Simulation summary

r²SCAN+rVV10 predicts that adsorption structure of HfI₄ on dehydrated a-SiO₂ bearing 1.4 free OH nm⁻² and strained, surface-exposed silicon atoms (adsorbed without dissociation, 0.69/nm²) (remark: this method missed its lab check; one small patch, and a learned potential made the glass; the surface is metastable, as it has a lower form; at best metastable, as a reacted form is lower in r2SCAN+rVV10) has an E_ads (negative for stable adsorption) of -1.16 eV. HSE06 ΔSCF on r²SCAN geometries predicts that an In atom (with a share of the trapped electrons; neighbours O at 2.14, 2.18 and 2.24 Å; nearest metal Zn at 2.94 Å; 2.59 Å from the defect) at interstitial H (charge -1; as a hydroxyl; nearest metals Zn at 2.4 Å, In at 2.6 Å, In at 2.6 Å, Zn at 2.8 Å and In at 3.2 Å) in amorphous InGaZnO4 (remark: not checked against measurements; a learned potential made the glass; it may ionize in a larger cell; metals trap two of the electrons, and in HSE06 such forms are almost never as stable as charge +1; includes a lasting rearrangement of the glass; without the cell's charged background, about 0.2 eV higher per unit of positive charge) has an In 3d core-level binding energy shift relative to the In average in the defect-free film of -1.04 eV.